DFT results

DFT (r2SCAN) predicts that an atomically thin sheet of boron monoarsenide has an ionization energy of 5.09 eV.